DFT results

At the r²SCAN + SOC level, Rb2CeMnO4 (P2/m) shows an orbital moments (spins along [1 0 −0.21], Mn) of 0.001 μB and an orbital moments (spins along b, Mn) of 0.002 μB.
According to HSE06 + SOC, BaHgS₂ (Pmc2₁) has a undoped conductivity over relaxation time (a, 900 K) of 5.6e-05 ×10¹⁸ per Ω m s, a undoped conductivity over relaxation time (b, 900 K) of 1.5e-05 ×10¹⁸ per Ω m s and a undoped conductivity over relaxation time (c, 900 K) of 2.4e-05 ×10¹⁸ per Ω m s.